Compound & Space group & Case & Theory & Wavenumber of the lowest-lying optical phonon at the Brillouin zone centre (negative if imaginary) [cm^-1] \\
\hline
Ba2STe & R-3m & +1.5% biaxial strain in the (0001) plane & DFT (PBEsol) & 71.00 \\